Calculated properties

| Compound | Symmetry | Case | Functional | Remark | Result |
|---|---|---|---|---|---|
| I⁻ formation from gaseous ZnI<sub>2</sub> by electron-induced ion-pair dissociation, leaving ZnI⁺ | - | - | B2GP-PLYP-D3(BJ)//ωB97X-D3(BJ) | not checked against measurements | E<sub>th</sub> (thermochemical, 0 K) 8.52 eV |
| rhodium silicide | Pnma | B bound to the Si vacancy, B adjacent to 6 Rh and 2 Si | DFT (r2SCAN) | not checked against measurements | binding energy of interstitial boron to the vacancy excluding ZPE (positive for attraction) 2.43 eV; interstitial B–vacancy binding energy including zero-point energy (positive = attractive) 2.47 eV |
| m-hafnium oxide | - | Ti<sub>Hf</sub>–V<sub>O</sub> center, charge +1, spin 1/2, on the O site with 3 Hf at a mean 2.08 Å, about C1 symmetry, nucleus: Ti with 6 O at 1.96 to 2.28 Å, part of the defect and with the most spin | DD-PBE0 on HSE06 geometries | transition-metal guests' couplings missed their lab check; the orbital term is left out, and may be large | axial component of the ⁴⁷Ti hyperfine tensor, (A∥ − a<sub>iso</sub>)/2 16.2 MHz |
| Si(100)-(2×1) with two H atoms per dimer, one at each end | - | C atom (in C6H10; bonded to 3 H and C; one of 2 alike) of reacted 3-hexyne (inserted into a surface Si-Si bond), coverage 0.85 × 10¹⁴ cm⁻² | r2SCAN ΔSCF on r2SCAN+rVV10 geometries | not checked against measurements; other products may be lower | core-level C 1s binding-energy shift (relative to C bonded to 3 H and C in gaseous hexyne) -1.04 eV; initial-state part of the C 1s shift (relative to C bonded to 3 H and C in gaseous hexyne) 0.38 eV; final-state (screening) part of the C 1s shift (relative to C bonded to 3 H and C in gaseous hexyne) -1.42 eV |
| AlN (10-10) surface, no adsorbates | - | etch step (*Cl)2(*N)AlCl → the surface without it + AlCl3(g) (AlCl3 leaving; once the site has reacted with 3 Cl2), surface area of 0.93 nm² per cell | HSE06-D3(BJ)//r2SCAN+rVV10 | not checked against measurements; no saddle was found | barrier height 2.76 eV |
| O substituting for N in a stack of amorphous HfO<sub>2</sub> sandwiched between TaN(001) electrodes, with 4.8 nm⁻² of excess O | - | 6-fold Ta-coordinated site in the electrode, 4.4 Å from interface 1, 8.0×10¹³ cm⁻² | DFT-PBEsol | one site in one model; only its sign was checked against measurements | shift of the metal/oxide barrier for electrons (positive toward higher effective work function) 0.00 eV |
| amorphous In-Zn oxide (In:Zn = 1:5) | - | Zn atom (bonded to 4 O; 3.20 Å from the defect) at an O vacancy holding one H (charge +1; as H on metal; the missing O was bonded to 4 Zn; nearest metals Zn at 1.9 Å, Zn at 2.0 Å, Zn at 2.0 Å, Zn at 2.8 Å and Zn at 3.1 Å) | DFT (r2SCAN) | such values missed their lab check; a learned potential made the glass | zinc-67 quadrupolar coupling C_Q 16.7 MHz; quadrupolar asymmetry 0.58 |
| the gas-phase dissociative electron attachment e⁻ + SiHClI → SiHI + Cl⁻ | - | - | ωB97M-V//ωB97X-D3(BJ) | not checked against measurements | E<sub>th</sub> (thermochemical, 0 K) -0.35 eV |
| acetone adsorbed on bare θ-TaN(0001), ending in Ta | - | coverage 1.12 × 10¹⁴ cm⁻², molecular state | r2SCAN+rVV10 | the surface is metastable, as it has a lower form | adsorbate charge state from Bader charge analysis (net charge, electron gain negative) -1.12 e; adsorbate-induced work-function shift, Δφ -0.86 eV |
| (0001) face of alpha-quartz SiO<sub>2</sub> bearing 9.7 geminal silanols per square nanometer | - | etch step (*O)Si(OH)3 + H2O(g) + NH3(g) → *OH + NH3(g) + Si(OH)4(g) (H2O breaking the last Si-O back bond, with NH3 as the proton's relay; once the site has reacted with 1 H2O), simulation cell of 1.44 nm² | HSE06-D3(BJ)//r2SCAN+rVV10 | r2SCAN+rVV10 missed its lab check on barriers | energy barrier from the adsorbed reactants to the transition state 0.99 eV; transition state energy E<sub>TS</sub> referenced to the free reactants -0.28 eV |
| gaseous IrF4⁺ | - | triplet, cation of: iridium tetrafluoride | r2SCAN-D4//ωB97X-D3(BJ) | a ground state's spin is unsure | electronic energy of the quintet relative to the triplet 0.28 eV; singlet–triplet electronic energy gap (E<sub>S</sub> − E<sub>T</sub>) 0.68 eV |
| polar orthorhombic (Pca21) HfO<sub>2</sub> with Ba on 3.12% of the cation sites and compensating vacancies on 1.56% of the O sites | - | ε<sub>biax</sub> = -2%, (001) film, one Hf<sub>31</sub>BaO<sub>63</sub> SQS, monodomain, axes: 1 long, 3 along P (P = 0 in fluorite) | DFT-PBEsol | not checked against measurements | d33,f (clamped film, out-of-plane) -2.14 pm/V |
| adsorbed CH<sub>2</sub>CCHCCH on Al/Ir-terminated IrAl(110) | - | - | rev-vdW-DF2 | - | shortest adsorbate-to-substrate C–Ir bond distance 2.06 angstrom; shortest adsorbate-to-substrate C–Al bond distance 2.02 angstrom; longest C–H bond in the adsorbed species 1.10 angstrom; maximum C–C bond distance in the adsorbate 1.47 angstrom |
| InP | F-43m | under a constant hydrostatic pressure of 4 GPa, in shear on (111) along [11-2], other stresses relaxed, stress and strain counted from the hydrostatic state | DFT (r2SCAN) | - | ΔV/V<sub>0</sub> at shear strain γ = 21% -1.5 %; ΔV/V<sub>0</sub> at shear strain γ = 24.5% -2.1 %; ΔV/V<sub>0</sub> at shear strain γ = 28% -2.8 %; ΔV/V<sub>0</sub> at shear strain γ = 31.5% -3.5 %; ΔV/V<sub>0</sub> at shear strain γ = 35% -4.4 %; ΔV/V<sub>0</sub> at shear strain γ = 38.5% -5.4 % |
| O<sub>2</sub> interstitial in amorphous Ga-Zn oxide with a cation ratio of Ga:Zn = 1:5 | - | adjacent to a void, where the 0 charge state is a spin-triplet O<sub>2</sub> molecule with one O coordinated to Zn at 2.40 Å and the other to no cation, E<sub>F</sub> at the conduction band edge, with respect to gaseous O<sub>2</sub> | hybrid DFT (HSE06) | a learned potential made the glass; not checked against measurements, and a related check on crystals missed; without dispersion; one site in one model | defect formation energy, q = 0 0.92 eV; defect formation energy, q = -1 -0.22 eV; defect formation energy, q = -2 -0.98 eV |
| polar Pca2_1 ZrO<sub>2</sub>(001) slab between the N faces of two MoN(0001) electrodes shorted together | - | 8 cation monolayers, single-domain state, abrupt contacts to NiAs-type MoN strained onto the film, P defined relative to centrosymmetric cubic fluorite | r2SCAN+rVV10 | not checked against measurements; the electrode is strained by up to 7.6%; an electrode reconstructed | polarisation perpendicular to the film for its central atomic structure at E = 0, relative to Fm-3m fluorite 74.4 μC cm⁻²; dielectric displacement at the film centre 78.5 μC cm⁻²; out-of-plane strain ε<sub>33</sub> at the film's midplane (reference: bulk at the same in-plane lattice) -0.8 % |